Simulation summary

diamond cubic Si in Fd-3m, As on Si's site next to Zn on Si's site, charge +1, spin 1, about C3v symmetry, nucleus: Si with 4 Si at 2.35 to 2.37 Å, 3.86 Å from the atom with the most spin, mean of 6 alike
functional: DD-PBE0 on HSE06 geometries
remark: the ground state is unsure; probably depends on the cell's size; the isotropic part lacks core polarization
isotropic ²⁹Si hyperfine coupling a: -0.57 MHz
axial ²⁹Si hyperfine coupling b (A∥ = a + 2b): -1.99 MHz

4H-SiC, fluorine substitutional on carbon, 4H polytype, charge 0, spin 1/2, on the quasi-cubic site of C, about Cs symmetry, nucleus: Si with 4 C at 1.88 to 1.89 Å, 4.93 Å from the atom with the most spin, mean of 2 alike
functional: PBEsol on HSE06 geometries
remark: the isotropic part lacks core polarization
isotropic ²⁹Si hyperfine coupling a: -24.0 MHz
axial ²⁹Si hyperfine coupling b (A∥ = a + 2b): -1.10 MHz

beta-Si3N4, magnesium–hydrogen complex (Mg_Si–H_i), charge 0, spin 1/2, about Cs symmetry, nucleus: Si with 4 N at 1.74 Å, 3.3 Å from the atom with the most spin, mean of 2 alike
functional: PBEsol on HSE06 geometries
remark: the isotropic part lacks core polarization
isotropic ²⁹Si hyperfine coupling a: 3.98 MHz
axial ²⁹Si hyperfine coupling b (A∥ = a + 2b): -0.37 MHz

α-quartz SiO2 in P3_221, trigonal, boron–gallium complex (B_Si–Ga_Si), charge -1, spin 1/2, about C1 symmetry, nucleus: Si with 4 O at 1.60 to 1.62 Å, 3.56 Å from the atom with the most spin
functional: DD-PBE0 on HSE06 geometries
remark: the isotropic part lacks core polarization
isotropic ²⁹Si hyperfine coupling a: 0.97 MHz
axial ²⁹Si hyperfine coupling b (A∥ = a + 2b): -0.46 MHz

zinc-blende SiGe in F-43m, vacancy of Ge next to a vacancy of Si, an ordered alloy, charge +1, spin 1/2, about Cs symmetry, nucleus: Si with 4 Ge at 2.40 to 2.41 Å, 3.92 Å from the atom with the most spin
functional: HSE06
remark: the isotropic part lacks core polarization
isotropic ²⁹Si hyperfine coupling a: -26.5 MHz
axial ²⁹Si hyperfine coupling b (A∥ = a + 2b): -4.32 MHz